Computed values

Compound	Space group	Theory	Valence-band separation Ev1 − Ev2 [eV]
C11H6Cl2FN	P-1	r²SCAN+rVV10	0.03